{"formula": "B3 AlP", "case": "+1.5% [001]/[110] shear strain", "xc": "PBEsol", "strain energy per atom [meV/atom]": 0.850, "shear stress component [GPa]": 0.888}
{"formula": "cubic Rb2S", "case": "+0.75% axial strain in the [001] direction", "xc": "PW91", "strain energy per atom [meV/atom]": 0.223, "uniaxial normal stress (compression negative) [GPa]": 0.235}
{"formula": "CaZn2Sb2", "sg": "P-3m1", "case": "+1% (0001) biaxial strain", "xc": "PBEsol", "strain energy per atom [meV/atom]": 1.580, "half-trace of the in-plane stress tensor (compression negative) [GPa]": 1.026}
{"formula": "BaAlGeH", "sg": "P3m1", "case": "+2% (0001) biaxial strain", "xc": "CHGNet 0.3.0+D3(BJ) (machine-learned potential)", "strain energy per atom [meV/atom]": 3.410, "half-trace of the in-plane stress tensor (compression negative) [GPa]": 1.378}
{"formula": "ordered Si0.5Ge0.5", "sg": "P-6m2", "case": "-2.4% (10-10) biaxial strain", "xc": "BLYP", "strain energy per atom [meV/atom]": 13.64, "half-trace of the in-plane stress tensor (compression negative) [GPa]": -4.043}
{"formula": "zincblende GaSb", "sg": "F-43m", "case": "+2.25% [111] uniaxial strain, lateral dimensions fixed", "xc": "PET-MAD-S 1.6 (machine-learned potential)", "strain energy per atom [meV/atom]": 4.339, "uniaxial normal stress (compression negative) [GPa]": 2.110}
{"formula": "PtS", "sg": "P42/mmc", "case": "+3% uniaxial strain along [001]", "xc": "LDA", "strain energy per atom [meV/atom]": 9.535, "uniaxial normal stress (compression negative) [GPa]": 5.802}
{"formula": "Al2BAs3", "sg": "I-4m2", "case": "-1.5% (110) biaxial strain", "xc": "LDA", "strain energy per atom [meV/atom]": 4.213, "half-trace of the in-plane stress tensor (compression negative) [GPa]": -2.342}
{"formula": "Pt2Si", "sg": "I4/mmm", "case": "-1.5% (001) biaxial strain", "xc": "PET-MAD-S 1.6 (machine-learned potential)", "remark": "doubtful", "strain energy per atom [meV/atom]": 0.697, "half-trace of the in-plane stress tensor (compression negative) [GPa]": -0.065}
{"formula": "hexagonal close-packed Ag", "case": "+3% [1-100] uniaxial strain, lateral dimensions fixed", "xc": "CHGNet 0.3.0 (machine-learned potential)", "strain energy per atom [meV/atom]": 4.955, "uniaxial normal stress (compression negative) [GPa]": 2.836}
{"formula": "Mg2SiO4", "sg": "Fd-3m", "case": "+2.4% uniaxial strain along [001], other dimensions held", "xc": "PET-OMAD-S (machine-learned potential)", "strain energy per atom [meV/atom]": 4.974, "uniaxial normal stress (compression negative) [GPa]": 6.785}
{"formula": "zincblende InP", "case": "+2% (111) biaxial strain", "xc": "LDA", "strain energy per atom [meV/atom]": 8.797, "half-trace of the in-plane stress tensor (compression negative) [GPa]": 2.749}
{"formula": "LiF", "sg": "Fm-3m", "case": "+3% axial strain in the [001] direction", "xc": "PBEsol", "strain energy per atom [meV/atom]": 1.726, "uniaxial normal stress (compression negative) [GPa]": 2.745}
{"formula": "zinc-blende CdTe", "sg": "F-43m", "case": "+1% biaxial strain in the (001) plane", "xc": "PET-MAD-S 1.6 (machine-learned potential)", "strain energy per atom [meV/atom]": 0.504, "half-trace of the in-plane stress tensor (compression negative) [GPa]": 0.267}
{"formula": "zincblende ZnS", "case": "+1.5% axial strain in the [111] direction", "xc": "MACE-MPA-0 (machine-learned potential)", "strain energy per atom [meV/atom]": 1.617, "uniaxial normal stress (compression negative) [GPa]": 1.715}
{"formula": "δ′-NbN", "sg": "P63/mmc", "case": "+2.4% biaxial strain in the (0001) plane, other dimensions held", "xc": "PET-MAD-S 1.6 (machine-learned potential)", "strain energy per atom [meV/atom]": 24.61, "half-trace of the in-plane stress tensor (compression negative) [GPa]": 14.81}